{"compound": "Pd₃Zn₂Al intermetallic", "space_group": "Cmmm", "method": "DFT (r2SCAN)", "nearest neighbours (Pd–Al) [Å]": 2.60, "nearest neighbours (Pd–Zn) [Å]": 2.62}
{"compound": "lutetium rhodium tin silicide Lu₃Rh₉Sn₃Si₂", "space_group": "P6̄2m", "method": "DFT (r2SCAN)", "nearest neighbours (Rh–Si) [Å]": 2.38, "nearest neighbours (Rh–Sn) [Å]": 2.69, "nearest neighbours (Lu–Rh) [Å]": 2.85}